At the LAK on r²SCAN geometries level, an O atom (bonded to 4 Ga; 2.59 Å from the defect) at an O vacancy holding two H (charge +2; as one H on metal and a hydroxyl; the missing O was bonded to 2 Ga and 1 Zn; nearest metals Ga at 1.8 Å, Ga at 1.9 Å, Zn at 2.6 Å, Ga at 2.9 Å and Ga at 3.7 Å) in a-InGaZnO (In:Ga:Zn = 1:4:1) (remark: such values missed their lab check; a learned potential made the glass; the sign means little, as η is near 1) shows a ¹⁷O QCC (C_Q) of -1.31 MHz. At the HISS level, Mg at the Al position (Mg_Al) in rhombohedral LaAlO3 (R-3c) (net spin moment: 3 μB for charge +2, 2 μB for charge +1) (remark: such barriers missed their lab check, and real ones can be far lower) shows a height of the crossing point above the initial-state minimum in the configuration coordinate diagram, hole capture at q = +1 of 0.12 eV. According to HSE06, Be at the Ga position adjacent to In at the Ga position (Be_Ga–In_Ga) in beta-Ga2O3 (charge +1, spin 1, on the Ga site with 4 O at a mean 1.84 Å and the Ga site with 6 O at a mean 2.00 Å, about C1 symmetry, nucleus: Ga with 4 O at 1.82 to 1.93 Å, 3.2 Å from the atom with the most spin) (remark: the isotropic part lacks core polarization) has a ⁶⁹Ga A-tensor eigenvalue of least magnitude of -30.7 MHz, a ⁶⁹Ga principal hyperfine coupling constant (second largest in magnitude) of -31.9 MHz and a largest-magnitude principal value of the ⁶⁹Ga hyperfine tensor of -33.0 MHz. At the optB88-vdW//rev-vdW-DF2 level, the reaction WOF4* → WOF3* + F* on Si-terminated tetragonal WSi2(112) precovered with 14.5 Si per nm² (1.24 nm² cell) (remark: the same calculation in rev-vdW-DF2 missed its lab check on clean surfaces' barriers; the search may have missed a lower arrangement of the layer; the clean surface's value is doubtful; it binds differently on the clean surface) shows a change in apparent activation energy relative to the clean surface, both measured from the gas phase of 0.14 eV. According to RPBE, a regular Al-O bond near the interface of an amorphous Al2O3 film on monolayer WSe2 (1.8 Å into the amorphous Al2O3 from interface 1, total charge 0, reaction: among the atoms of Al-O + H2, a step that breaks Al-O and H-H and forms Al-H, Al-O and O-H) (remark: one path at one site in one model; not checked against measurements) has an initial-state energy, E_IS, with the lone neutral site and H2 in the gas phase as the energy zero of 1.07 eV and an energy of the reaction-path end point relative to the neutral site and H2 at infinite separation of 1.48 eV. According to rev-vdW-DF2//r²SCAN+rVV10, the etch step (*C)3CH + OH(g) → (*C)3C• + H2O(g) (OH• taking H) on mono-H-terminated diamond(111) (one H per top C) (simulation cell with a 0.88 nm² cross-section parallel to the surface) (remark: not checked against measurements) has a reaction energy from the separated reactants to the separated products of -0.97 eV, a ΔE_rxn (separated reactants → adsorbed products, before desorption) of -1.29 eV and a ΔE_des of the gaseous product of 0.32 eV. According to PBEsol (partly with r²SCAN force constants) + T-matrix and Boltzmann transport, Pd on Mg's site in MgO (Fm-3m) (charge +2, no free-carrier scattering, 1e20 defects/cm³) (remark: the same calculation in r2SCAN missed its lab check on dopants that give free carriers; the defect's scattering is probably a little low) has a loss of lattice thermal conductivity (LTC) at room temperature of 27 % and an increase in inverse thermal conductivity at room temperature of 6.8 m K/kW. At the RPBE level, substitutional Ti at the Σ5(210)[001] symmetric tilt grain boundary in fcc Cu (1 Ti atom per 0.14 nm² of GB, loaded normal to the GB at 0 K, lateral dimensions fixed, 30-site bicrystal, minimum width 3.6 Å, GB spacing 12 Å, strain relative to the clean bicrystal length, tension positive) shows a tensile stress at 16.5% strain of 13.2 GPa and a tensile stress at 17.25% strain of 13.1 GPa. According to RPBE, interfacial diffusion of Ge along the Ti-terminated Rh(111)–TiN(111) coincidence boundary (16:13 surface unit cells, twist angle 13.9°, in-plane strain in TiN of -0.4% and -0.4%) (remark: the same calculation in r2SCAN missed its lab check; an idealized interface; metastable, as the host can rebuild around the defect) has a [-101] diffusion activation energy, migration plus any defect formation of 2.61 eV, a [1-21] diffusion activation energy, migration plus any defect formation of 2.61 eV, an activation energy in the easiest direction minus the bulk value of -0.25 eV and an activation energy in the easiest direction minus the bulk value, plus the segregation energy of -0.35 eV. According to r²SCAN+rVV10, an MFM capacitor at V = 0 (film: Pca21 Hf0.5Zr0.5O2 (001), both electrodes: TaN (111) with Ta termination) (8 cation planes thick, ordered alloy, rock-salt TaN strained to fit the film, abrupt single-domain model, polarization counted from cubic fluorite, with 1 O added for each outermost cation at its top interface, polarized away from the top interface, at the interface that the polarization points away from) (remark: not checked against measurements) has a number of contacts from film O to electrode Ta, normalized by interface area of 40.4 per nm², a shortest distance from a film oxygen atom to an electrode tantalum atom of 2.08 Å, a mean contact distance d(O_film–Ta_electrode) of 2.16 Å, a number of contacts from film Hf to electrode Ta, normalized by interface area of 11.4 per nm², a shortest distance from a film hafnium atom to an electrode tantalum atom of 3.06 Å and a mean contact distance d(Hf_film–Ta_electrode) of 3.56 Å. At the rev-vdW-DF2 level, the reaction Rh(EtCp)(cod)* → Rh(cyclo[CH2CH2CHCHCH2CHCHCH])(EtCp)* + H* on Rh(111) precovered with 5.7 CO per nm² (1.57 nm² cell, cod: 1,5-cyclooctadiene) (remark: the barrier may be too high, as the path starts above the reactants' lowest state) shows a length of the breaking C-H bond in the transition state of 1.57 Å, a magnitude of the imaginary vibrational wavenumber at the saddle point, slab kept rigid of 871 1/cm, a net Bader charge on the adsorbate in the activated complex of 0.58 e and a ZPE difference between transition state and initial state of -0.14 eV. According to transition-state theory with Eckart tunneling on ωB97M-V//ωB97X-D3(BJ), the gas-phase formation of Ir(OOH)Cl2 and HCl from IrCl3 and H2O2 by protonolysis (remark: this method missed its lab check on rates; overstated, as the saddle lies below the reactants; strong spin-orbit coupling is left out) has a decadic logarithm of the fraction of reactive collisions in the infinite-pressure limit at 100 °C of -2.1, a decadic logarithm of the fraction of reactive collisions in the infinite-pressure limit at 200 °C of -2.6, a decadic logarithm of the fraction of reactive collisions in the infinite-pressure limit at 300 °C of -2.9 and a decadic logarithm of the fraction of reactive collisions in the infinite-pressure limit at 400 °C of -3.2. At the r²SCAN with HSE06 band edges level, the K interstitial (K_i) in B4C (Cm) (remark: a lower state may be missing; the carriers may be the host's own; a further charge may be stable) shows a highest stable charge q of 1 e and a q_min (lowest stable charge state) of 0.00 e. At the DD-r²SCAN level, Be at the Al position (Be_Al) in alpha-Al2O3 (net spin moment: 1 μB for charge 0, 0 μB for charge -1) (remark: such values missed their lab check) shows a Franck–Condon energy E_FC in final charge state 0, from the ground-state geometry of initial charge state -1 of 1.57 eV, a Huang–Rhys factor S for relaxation in charge state 0 from the geometry of charge state -1 of 22, an effective phonon energy at charge 0, 0/-1 configuration coordinate of 62 meV, a Franck–Condon energy E_FC in final charge state -1, from the ground-state geometry of initial charge state 0 of 1.69 eV, a Huang–Rhys factor S for relaxation in charge state -1 from the geometry of charge state 0 of 23 and an effective phonon energy at charge -1, 0/-1 configuration coordinate of 67 meV. At the HSE06 level, Cu at the Ti position (Cu_Ti) in tetragonal SrTiO3 (spin-polarized, total moment 1 μB at charge state 0 and 2 μB at charge state -1, not the lowest-energy structure but a metastable one at charge state 0) (remark: may be a broken-symmetry spin state; depends on the cell's size; may include a distortion of the host itself; such values missed their lab check) shows a Franck–Condon energy E_FC in final charge state 0, from the ground-state geometry of initial charge state -1 of 0.55 eV, a Huang–Rhys factor S for relaxation in charge state 0 from the geometry of charge state -1 of 12, an effective phonon energy at charge 0, 0/-1 configuration coordinate of 27 meV and an effective phonon energy at charge -1, 0/-1 configuration coordinate of 32 meV. At the HSE06 on r²SCAN geometries level, F-doped rutile GeO2 (P42/mnm) with 2.08% of the O sites substituted (1.5×10²¹ cm⁻³) (periodic dopants in the neutral charge state, lattice vectors of the r2SCAN-relaxed undoped host, spin-orbit effects omitted) (remark: this method missed its lab check) shows a cc component of the optical mass tensor for undoped host bands rigidly filled to the same electron density of 0.408 m0 and a free-carrier optical mass for light polarized perpendicular to c (rigid-band host, equal electron concentration) of 0.510 m0. According to ωB97X-D3(BJ), the gas-phase addition RuOF4 + SiH2Cl2 → Ru(SiH2ClO)ClF4 (remark: spin-contaminated; a species has a lower, rearranged form) has a Hirshfeld atomic charge q(Ru) in the product of 0.88 e and a Hirshfeld atomic charge q(Si) in the product of 0.43 e. According to r²SCAN with half a core hole, the mean spectrum of 8 random O atoms in amorphous gallium-zinc oxide (5:1 Ga:Zn) (pristine, quenched model 1, 1 eV broadening, energies calibrated against the measured ZnO peak) (remark: such values missed their lab check; a learned potential made the glass) has an O K-edge absorption threshold (taken at a cross-section of 0.25 Mb) of 532.90 eV, an O K-edge absorption centroid position in the 528–548 eV window of 539.26 eV and an oxygen K-shell absorption peak energy E_p (only peak) of 535.2 eV. According to ωB97X-D3(BJ), the transition state for conversion of Ti(OH)3Br and H2O into Ti(OH)4 and HBr by homogeneous vapor-phase protonolysis (singlet PES) has an imaginary frequency ν‡ (absolute value) of 476 1/cm and a Σq_Hirshfeld (atoms of reactant 1) of -0.03 e. At the r2SCAN level, F occupying the oxygen site in underdense a-InGaZnO4 (ρ = 5.53 g cm⁻³) (oxygen site, original nearest neighbors: Ga 1.86 Å, Zn 1.96 Å, In 2.11 Å) (remark: a learned potential made the glass; not checked against measurements; one site in one model) shows a Fermi level, counted upwards from the conduction band minimum, at which the ion takes two electrons and parts into a neutral O vacancy and a distant ion (charge +1) of 0.53 eV. At the RPBE//rev-vdW-DF2 level, the reaction SiH3Cl* → SiH3* + Cl* on Ru/Si-terminated CsCl-type RuSi(110) precovered with 12.3 F per nm² (0.97 nm² cell) (remark: the surface itself rearranges; the layer rearranges into a lower form than its reference; an adsorbed state may be short-lived; it may split as it lands; the layer has a lower arrangement that the search missed; the barrier may be far too high, as the path may not begin at the reactant's lowest pose; counts from the reactant's rearranged layer; the top may be too high, as its layer is in a higher form than the reactant's; may include a further rebuilding of the surface; only an estimate, as no saddle converged; the reactant is unbound in this method, so this means little) shows an energy barrier for the surface reaction from the adsorbed initial state of 2.25 eV. At the rev-vdW-DF2 level, the band of the symmetric Si-C stretch of CH3 bonded to Si (mixed with the symmetric Si-O stretch of O bonded to two Si; one mode per cell) at the reacting site after the step O-H* + SiMe3(NMe2) → O-SiMe3* + HNMe2 on 2×1-reconstructed (100) face of silicon with each row consisting of identically oriented OH–Si–Si–H dimers (cell covering 1.2 square nanometres) (remark: not checked against measurements; the product may have lower forms) shows an infrared band strength per cell for out-of-plane polarisation of 1.3 km/mol. At the PBE0-D3(BJ)//ωB97X-D3(BJ) level, the gas-phase abstraction Co(EtCp)2 + OH → Co(cyclo[C(CH2CH2)CHCHCHCH])(EtCp) + H2O (remark: the same calculation in ωB97M-V missed its lab check on activation energies) shows a ΔH‡(298 K) relative to separated reactants on the triplet surface of -20.0 kJ/mol. According to LAK on r²SCAN geometries, a Ga atom (bonded to 4 O at 1.79 to 1.91 Å) in amorphous indium-gallium oxide (1:1 In:Ga) (no defects, quench #7) (remark: such values missed their lab check; a learned potential made the glass) has a ⁷¹Ga C_Q of 20.8 MHz. At the LAK on r²SCAN geometries level, a Zn atom (bonded to 4 O at 1.92 to 2.10 Å) in amorphous Ga-Zn oxide (Ga:Zn = 1:2) (defect-free, quenched sample 7) (remark: such values missed their lab check; a learned potential made the glass; the sign means little, as η is near 1) shows a ⁶⁷Zn C_Q of 18.8 MHz. At the HSE06 level, C on Hf's site near the interface of monoclinic HfO2(001) on amorphous SiO2 (site 0.4 Å inside monoclinic HfO2, counted from interface 2, coordinated to 7 O) (remark: one site in one model; shallow levels aren't counted; includes a wider rearrangement of the stack; its depth differs with its charge) shows a stable charge state with the Fermi level at the VBM of monoclinic HfO2 of 2 e and a thermodynamically stable charge q with E_F at E_C of monoclinic HfO2 of -2 e. According to LAK ΔSCF on r²SCAN geometries, amorphous indium-zinc oxide (2:1 In:Zn) (no defects, quench #4) (remark: such values missed their lab check; a learned potential made the glass) has a change in the site-averaged binding-energy spacing ΔE_B(O 1s − In 3d) on going from crystalline In2O3 to the sample of -0.19 eV and a change in the site-averaged binding-energy spacing ΔE_B(O 1s − Zn 2p) on going from crystalline ZnO to the sample of -0.57 eV. According to ωB97M-V/SMD//B3LYP-D4, the aqueous cleavage of the Si-Si bond of SiH(OSiH3)(SiH3)-SiH3 (a cluster model of silicon's native oxide) by water (helped by H3PO4) (plus 3 explicit H2O, etchant conc. 1 M, proceeding associatively) (remark: this method missed its lab check; in ωB97M-V/SMD it lies below a neighboring minimum, so is no barrier from that side) has a Gibbs free energy of TS3 (2 H transfers) relative to the separated reactants at 25 °C of 89.2 kJ/mol. According to HSE06 ΔSCF on r²SCAN+rVV10 geometries, a surface Hf atom (bonded to 5 O and N, and to O of the adsorbate; 1.3 Å below the adsorbate-free surface's top heavy atom) beside intact adsorbed H2O2 on aminated monoclinic HfO2(001) slab with 3.8 NH2 and 3.8 OH per nm², both in bridge sites (adsorbed at a surface density of 0.95 × 10¹⁴ per cm²) (remark: its lab check passed, but had no case like this; the surface is metastable, as it has a lower form; less sure for a transition metal in a compound) has a Hf 4f7/2 core-level shift with respect to the substrate line of -0.16 eV. At the BEEF-vdW on rescaled rev-vdW-DF2 geometries level, outward hydrogen transport at the (10-10)-oriented ruthenium surface (adsorbed hydrogen at 14.4 atoms per nm² (10 per cell), only the most loosely bound atom below the surface, moving from its most favorable site between 2.15 and 4.3 Å deep to the most favorable one at most 2.15 Å deep) (remark: not checked against measurements) shows an energy barrier for the entire pathway, neglecting zero-point vibrational energy of 0.75 eV. At the PW6B95-D3(BJ)//ωB97X-D3(BJ) level, the gas-phase oxidative addition TaHCp2 + HCl → TaH2Cp2Cl (remark: the same calculation in ωB97M-V missed its lab check on transition metals' reaction enthalpies; strong spin-orbit coupling is left out; the path may end in a higher isomer of the product) shows a ΔH_rxn at 298 K of -200.4 kJ/mol. At the r2SCAN level, an O atom (bonded to 2 Ga and 1 Zn; 3.46 Å from the defect) at an O vacancy with one H 2.8 Å away (charge -1; as H on metal; the missing O was bonded to 2 Ga and 1 Zn; the metals nearest to the vacant site are Ga at 1.5 Å, Ga at 1.5 Å, Zn at 2.6 Å, Ga at 3.5 Å and Zn at 3.5 Å) in amorphous Ga-Zn oxide (Ga:Zn = 2:1) (remark: such values missed their lab check; a learned potential made the glass; metals trap two of the electrons) shows a ¹⁷O QCC (C_Q) of 5.20 MHz and an asymmetry parameter η of the electric field gradient tensor of 0.49.